Simulation summary

Compound  Symmetry  System  Method  Result
intermetallic Rh₂InSn₃(001)  Fmm2  sites: 2  the study of adsorption in the RPA (on RPBE's orbitals and structures)  ΔE_RPA(top − best non-top site) for CO -0.14 eV
Ti3Ga2N2  P-3m1  (0001) surface, sites: 2  the study of adsorption in the RPA (on RPBE's orbitals and structures)  ΔE_RPA(top − best non-top site) for CO -0.09 eV
intermetallic NiBi(010)  Cmcm  -  the study of adsorption in the RPA (on RPBE's orbitals and structures)  ΔE_RPA(top − best non-top site) for CO -0.68 eV; RPA site energy difference for adsorbed H (atop minus most favorable other site) -0.05 eV
Pt3Ag  R-3m  (0001) surface, sites: 2  the study of adsorption in the RPA (on RPBE's orbitals and structures)  ΔE_RPA(top − best non-top site) for CO -0.20 eV
intermetallic NbRh₄Be₃(112)  P4/mmm  -  the study of adsorption in the RPA (on RPBE's orbitals and structures)  ΔE_RPA(top − best non-top site) for CO -0.15 eV
intermetallic LuScMg₄Rh₄(010)  Cmmm  sites: 2  the study of adsorption in the RPA (on RPBE's orbitals and structures)  ΔE_RPA(top − best non-top site) for CO -0.09 eV
intermetallic Ni₂Pd₄Cu₃In₃(001)  I4/mmm  -  the study of adsorption in the RPA (on RPBE's orbitals and structures)  ΔE_RPA(top − best non-top site) for CO 0.24 eV
CaAu5Al  I-4m2  (110) surface  the study of adsorption in the RPA (on RPBE's orbitals and structures)  ΔE_RPA(top − best non-top site) for CO -0.38 eV